evGW@r2SCAN gives ordered In<sub>0.625</sub>Al<sub>0.125</sub>Ga<sub>0.25</sub>P<sub>0.125</sub>As<sub>0.875</sub> (Pm) ((100) in-plane biaxial strain of -3%) a calculated smallest direct gap of 0.895 eV. PBEsol predicts that BiCs<sub>6</sub>SbSe<sub>6</sub> (R3m) has a formation energy of -0.9 eV/atom.